Computed values

r2SCAN gives PdPtZr6 (I4/mmm) a volume of 20.7 Å³ per atom.
r2SCAN predicts that ScCuIn2 (I4/mmm) has a states at the Fermi level of 0.29 per eV per atom.